Calculated properties

HSE06 ΔSCF on r²SCAN+rVV10 geometries gives a surface Hf atom (bonded to 4 O and 2 F, and to N of the adsorbate; 0.9 Å below the adsorbate-free surface's top heavy atom) beside reacted trisilylamine (split into H6NSi2 (on Hf) and SiH3 (on O)) on (001) facet of monoclinic-phase HfO$_2$, fluorinated to 7.6 bridging F per nm² (surface coverage 0.95 nm⁻²) (remark: its lab check passed, but had no case like this; one of several forms of this termination; the surface is metastable, as it has a lower form; its calibration, in a metal, may not carry over; other products may be lower; less sure for a transition metal in a compound) an E$_B$(Hf 4f7/2) (adsorbate-free surface E$_{vac}$ = 0, calibrated to one experimental line) of 22.88 eV.
r²SCAN ΔSCF on r²SCAN+rVV10 geometries gives a Hf atom (in a molecule with no bond to the surface; bonded to 4 N) of intact adsorbed Hf(NEt2)4 on β-Si$_3$N$_4$(0001) slab terminated by 6.0 NH$_2$ and 6.0 NH per square nanometer of surface (surface coverage 0.67 nm⁻²) (remark: its lab check passed, but had no case like this; its calibration, in a metal, may not carry over; less sure for a transition metal in a compound) an E$_B$(Hf 4f7/2) (adsorbate-free surface E$_{vac}$ = 0, calibrated to one experimental line) of 19.47 eV.
PBEsol ΔSCF on r²SCAN+rVV10 geometries gives a Hf atom (bonded to 3 N and 5 C, and to O of the surface) of intact adsorbed HfCp(NMe2)3 on pristine Cu$_2$O(111) (surface coverage 0.81 nm⁻²) (remark: its lab check passed, but had no case like this; another termination may be more stable; the surface is metastable, as it has a lower form; partly dissociated, with a bond stretched by over 18%; its calibration, in a metal, may not carry over; less sure, as electrons probably drifted into a level that the hole pulls down; less sure for a transition metal in a compound) an E$_B$(Hf 4f7/2) (adsorbate-free surface E$_{vac}$ = 0, calibrated to one experimental line) of 20.98 eV.
PBEsol ΔSCF on r²SCAN+rVV10 geometries predicts that a Hf atom (in C9H17HfN2; bonded to 2 N and 5 C, and to F of the surface) of reacted HfCp(NMe2)3 (split into C9H17FHfN2 (with F from the slab, with no bond to the surface) and C2H6N (on Si)) on Si(100)-(2×1), with one F on each dimer atom (coverage 0.85 per nm²) (remark: its lab check passed, but had no case like this; its calibration, in a metal, may not carry over; other products may be lower; less sure for a transition metal in a compound) has an E$_B$(Hf 4f7/2) (adsorbate-free surface E$_{vac}$ = 0, calibrated to one experimental line) of 21.18 eV.
r²SCAN ΔSCF on r²SCAN+rVV10 geometries gives a Hf atom (bonded to 4 I, and to 3 Co of the surface) of intact adsorbed HfI4 on bare Co(0001) (coverage 1.19 per nm²) (remark: its lab check passed, but had no case like this; its calibration, in a metal, may not carry over; about the mean of a spin-split line; less sure for a transition metal in a compound) a Hf 4f7/2 binding energy (referenced to the Fermi level, calibrated to one measured line) of 15.48 eV.
PBEsol ΔSCF on r²SCAN+rVV10 geometries gives a Hf atom (in C8H26HfN4; bonded to 4 N, and to O of the surface) of reacted Hf(NMe2)4 (turned into C8H26HfN4 (with H2 from the slab, on O)) on AlN(0001) with 75% OH and 25% H$_2$O on the top-layer Al sites (surface coverage 1.00 nm⁻²) (remark: its lab check passed, but had no case like this; the slab has an unscreened polarization field; the surface is metastable, as it has a lower form; the slab's own field lowers the top's lines by roughly 0.55 eV against the substrate's; its calibration, in a metal, may not carry over; other products may be lower; less sure for a transition metal in a compound) an E$_B$(Hf 4f7/2) (adsorbate-free surface E$_{vac}$ = 0, calibrated to one experimental line) of 21.57 eV.
r²SCAN ΔSCF on r²SCAN+rVV10 geometries gives a Hf atom (bonded to 4 F, and to 3 N of the surface) of intact adsorbed HfF4 on TiN(111), with a full layer of NH in the places of the next N (coverage 1.08 per nm²) (remark: its lab check passed, but had no case like this; an idealized termination; its calibration, in a metal, may not carry over; less sure for a transition metal in a compound) a Hf 4f7/2 binding energy (referenced to the Fermi level, calibrated to one measured line) of 16.42 eV.